Computed values

With r²SCAN, we obtain for O_i in a-In-Ga-Zn-O (In:Ga:Zn = 4:1:1) (at a site where it rests at charge 0 as a peroxide ion, with O bonded to Ga at 1.94 Å, Zn at 2.11 Å, In at 2.47 Å, and O bonded to In at 2.25 Å, In at 2.29 Å, Fermi level at the conduction band minimum, against ½O2) (remark: a learned potential made the glass; not checked against measurements, and a related check on crystals missed; one site in one model) a formation energy (charge 0) of 0.72 eV and a formation energy (charge -2) of -0.36 eV.

With r²SCAN, we obtain for aluminum replacing silicon in alpha-quartz SiO2 (q = -1, point group C2) a mean distance from Al to 4 O neighbours (for the defect's Al) of 1.733 Å and a net spin moment of 0 μB.

With r2SCAN+rVV10, we obtain for one triplet O2 molecule in amorphous HfSiO4 (at one cell's bottleneck, in a ring of 2 Hf, 6 Si and 8 O atoms, centred 1.45 Å from the nearest atom of the undisturbed glass, closest contact O to O 2.42 Å, at the transition state) (remark: a learned potential made the glass; bonds of the glass change; the search can miss sites where the gas takes an electron or reacts) a harmonic wavenumber of the guest with the glass held still (highest mode) of 1600 cm-1, a harmonic wavenumber of the guest with the glass held still (2nd highest mode) of 250 cm-1, a harmonic wavenumber of the guest with the glass held still (3rd highest mode) of 230 cm-1, a harmonic wavenumber of the guest with the glass held still (4th highest mode) of 170 cm-1 and a harmonic wavenumber of the guest with the glass held still (5th highest mode) of 150 cm-1.

Calculations on H2O/a-Al2O3 with 7.2 surface OH groups per nm² (molecular adsorbate, areal density 0.90 nm⁻²) with r2SCAN+rVV10 (remark: not checked against measurements; one small patch, and a learned potential made the glass; the surface is metastable, as it has a lower form) yield an adsorption energy (negative if bound) of -0.96 eV.

Calculations on a silicon–oxygen defect pair (Si_Zr–O_i) in monoclinic ZrO2 (P21/c, #14) (energetically preferred configuration in each charge state) with r²SCAN (remark: not checked against measurements) yield a relaxation volume (charge -2, Fermi level at the valence band top) of -1.8 Å³, a relaxation volume (charge -2, Fermi level at the conduction band bottom) of -2.1 Å³, a slope of the formation energy with tensile biaxial strain in the (001) plane (charge -2, Fermi level at the valence band top) of 35 meV/% and a slope of the formation energy with tensile strain under uniaxial stress along [100] (charge -2, Fermi level at the valence band top) of -26 meV/%.

With RPBE, we obtain for a 3-atom Co cluster on Cu(111) (lowest form found, unreacted with the surface) (remark: the same calculation in r2SCAN+rVV10 missed its lab check; a cluster changed between flat and heaped in this method) a binding energy per atom against isolated adatoms (positive if bound) of 0.52 eV, an energy to detach one atom as an isolated adatom of 0.98 eV, an energy per atom relative to the bulk metal of 1.43 eV and a binding energy per atom against free atoms (positive if bound) of 2.92 eV.

Calculations on the gas-phase dissociation BMe2(O2CH)⁺ → BMe(O2CH)⁺ + CH3 with ωB97M-V//ωB97X-D3(BJ) (remark: not checked against measurements) yield a dissociation energy at 0 K of 0.69 eV.

Calculations on the band of the Ge-H stretch of GeH bonded to Ge and two Si (one mode per cell) at the reacting site after the step SiH3CH3(g) → SiH2CH3* + H* (at the two atoms of one dimer (bare Ge and bare Ge)) on otherwise H-covered Si(001)-2×1 (2.4 nm² cell) with rev-vdW-DF2 (remark: the product may have lower forms) yield a harmonic wavenumber of 1973 cm-1.